Calculations on a (0 0 1) slab of NaMo₆Cl₁₃ in P1̄ (Cl-terminated, with Cl and Cl beneath, from the bulk band edges) with HSE06 hybrid DFT yield an EA of 3.04 eV.